* amorphous In-Ga oxide (In:Ga = 1:1), O atom (bonded to 2 In and 1 Ga; 2.84 Å from the defect) at interstitial H (charge -1; as H on metal; nearest metals In at 1.7 Å, Ga at 2.7 Å, In at 2.8 Å, Ga at 2.8 Å and Ga at 3.4 Å): r²SCAN (remark: not checked against measurements; a learned potential made the glass; usually not the lowest form at this charge; without the cell's charged background, about 0.2 eV higher per unit of positive charge; with the core hole its sign may differ) O 1s BE shift (initial state only) vs. mean O BE of the defect-free film 0.05 eV, defect-induced initial-state shift in the O 1s binding energy of the same atom -0.20 eV
* amorphous Ga2O3, O atom (bonded to 4 Ga; 2.84 Å from the defect) at interstitial H (charge +1; as a hydroxyl; nearest metals Ga at 2.5 Å, Ga at 2.5 Å, Ga at 2.7 Å, Ga at 2.9 Å and Ga at 3.1 Å): r²SCAN (remark: not checked against measurements; a learned potential made the glass; without the cell's charged background, about 0.2 eV higher per unit of positive charge; with the core hole its sign may differ) O 1s BE shift (initial state only) vs. mean O BE of the defect-free film 0.18 eV, defect-induced initial-state shift in the O 1s binding energy of the same atom 0.77 eV
* amorphous mixed oxide of indium, gallium and zinc in the atomic proportions 1:4:1, O atom (bonded to 1 In and 2 Ga; 3.35 Å from the defect) at interstitial H (charge -1; as H on metal; nearest metals Ga at 1.6 Å, Zn at 2.7 Å, Ga at 3.1 Å, Ga at 3.2 Å and Zn at 3.3 Å): r²SCAN (remark: not checked against measurements; a learned potential made the glass; usually not the lowest form at this charge; without the cell's charged background, about 0.2 eV higher per unit of positive charge; with the core hole its sign may differ) O 1s BE shift (initial state only) vs. mean O BE of the defect-free film -0.32 eV, defect-induced initial-state shift in the O 1s binding energy of the same atom -0.44 eV
* gallium zinc oxide (amorphous, 1 Ga per 1 Zn), O atom (bonded to 2 Ga and 1 Zn; 3.60 Å from the defect) at an O vacancy (charge 0; the missing O was bonded to 1 Ga and 2 Zn; nearest metals Ga at 1.5 Å, Zn at 1.8 Å, Zn at 2.1 Å, Ga at 2.8 Å and Ga at 3.3 Å): r²SCAN (remark: not checked against measurements; a learned potential made the glass; with the core hole its sign may differ) O 1s BE shift (initial state only) vs. mean O BE of the defect-free film -0.01 eV, defect-induced initial-state shift in the O 1s binding energy of the same atom -0.19 eV
* amorphous mixed oxide of indium, gallium and zinc in the atomic proportions 3:1:1, O atom (bonded to 1 In, 1 Ga and 1 Zn; 3.80 Å from the defect) at an O vacancy holding one H (charge +1; as H on metal; the missing O was bonded to 2 In and 1 Ga; nearest metals Ga at 1.8 Å, In at 2.1 Å, In at 2.6 Å, In at 3.2 Å and In at 3.7 Å): r²SCAN (remark: not checked against measurements; a learned potential made the glass; without the cell's charged background, about 0.2 eV higher per unit of positive charge; with the core hole its sign may differ) O 1s BE shift (initial state only) vs. mean O BE of the defect-free film 0.03 eV, defect-induced initial-state shift in the O 1s binding energy of the same atom 0.02 eV
* indium gallium oxide (amorphous, 1 In per 5 Ga), O atom (bonded to 1 In and 2 Ga; 2.61 Å from the defect) at an O vacancy (charge +2; the missing O was bonded to 3 Ga; nearest metals Ga at 2.2 Å, Ga at 2.3 Å, Ga at 2.3 Å, Ga at 3.4 Å and In at 3.4 Å): r²SCAN (remark: not checked against measurements; a learned potential made the glass; without the cell's charged background, about 0.2 eV higher per unit of positive charge; with the core hole its sign may differ) O 1s BE shift (initial state only) vs. mean O BE of the defect-free film 0.07 eV, defect-induced initial-state shift in the O 1s binding energy of the same atom 0.50 eV
* amorphous In2O3, O atom (bonded to 4 In; 2.77 Å from the defect) at interstitial H (charge +1; as a hydroxyl; nearest metals In at 2.5 Å, In at 2.6 Å, In at 2.6 Å, In at 3.0 Å and In at 3.4 Å): r²SCAN (remark: not checked against measurements; a learned potential made the glass; without the cell's charged background, about 0.2 eV higher per unit of positive charge; with the core hole its sign may differ) O 1s BE shift (initial state only) vs. mean O BE of the defect-free film -0.01 eV, defect-induced initial-state shift in the O 1s binding energy of the same atom 0.04 eV
* amorphous In-Ga-Zn oxide (In:Ga:Zn = 2:1:2), O atom (bonded to 2 In and 2 Zn; 2.22 Å from the defect) at an O vacancy (charge +2; the missing O was bonded to 3 In and 1 Zn; nearest metals Zn at 2.0 Å, In at 2.2 Å, In at 2.6 Å, Zn at 2.8 Å and In at 3.2 Å): r²SCAN (remark: not checked against measurements; a learned potential made the glass; without the cell's charged background, about 0.2 eV higher per unit of positive charge; with the core hole its sign may differ) O 1s BE shift (initial state only) vs. mean O BE of the defect-free film 0.00 eV, defect-induced initial-state shift in the O 1s binding energy of the same atom 0.09 eV